DFT results

| Formula | Symmetry | Functional | Result |
|---|---|---|---|
| hexagonal AgLiLu | P-62m, hexagonal | HSE06 hybrid DFT | density of states within about 0.4 eV of the Fermi level 0.600 states/eV per atom; highest zone-centre vibration of the computed cell 360.3 cm⁻¹ |
| orthorhombic Al6CoIr2Nb2Ti | Cmmm, orthorhombic | SCAN | density of states within about 0.4 eV of the Fermi level 0.359 states/eV per atom |
| AlTe | C2/m | r2SCAN+rVV10 | density of states within about 0.4 eV of the Fermi level 0.403 states/eV per atom |
| Cu3SbTe4 | P-43m | r2SCAN+D4 | density of states within about 0.4 eV of the Fermi level 0.398 states/eV per atom |
| trigonal Hf3S5Te3Zr | P3m1, trigonal | rVV10 | density of states within about 0.4 eV of the Fermi level 0.291 states/eV per atom; shear modulus (Hill average) 20.34 GPa; Young's modulus (Hill average) 50.69 GPa; elastic constant C11 97.67 GPa; elastic constant C12 20.59 GPa; elastic constant C13 12.17 GPa |
| Fe2NiSi | Imm2 | MS1 | density of states within about 0.4 eV of the Fermi level 0.507 states/eV per atom; spin polarisation near the Fermi level -22.62 %; largest spin moment on one atom 2.786 μB |
| GdAg2Si2 | I4/mmm | HSE06 hybrid DFT | density of states within about 0.4 eV of the Fermi level 0.194 states/eV per atom; highest zone-centre vibration of the computed cell 476.6 cm⁻¹; largest spin moment on one atom 7.117 μB |
| rock-salt SeY | Fm-3m, cubic | DFT-LDA | density of states within about 0.4 eV of the Fermi level 0.489 states/eV per atom |
| tetragonal Ag2BiCu2Sb | P-4m2, tetragonal | PBEsol+D3(BJ) | density of states within about 0.4 eV of the Fermi level 0.367 states/eV per atom |
| tetragonal Ag4Sc | I4/m, tetragonal | r2SCAN meta-GGA | density of states within about 0.4 eV of the Fermi level 0.333 states/eV per atom; highest zone-centre vibration of the computed cell 211.9 cm⁻¹ |
| V6Mo3W | Amm2 | r2SCAN meta-GGA | density of states within about 0.4 eV of the Fermi level 1.031 states/eV per atom; highest zone-centre vibration of the computed cell 297.2 cm⁻¹; energy of mixing from V3W2 and V3Mo2 in the I4/mmm structure 1.038 meV/atom |
| tetragonal CuMgSe4Zn2 | I-42m, tetragonal | DFT-LDA | density of states within about 0.4 eV of the Fermi level 0.545 states/eV per atom |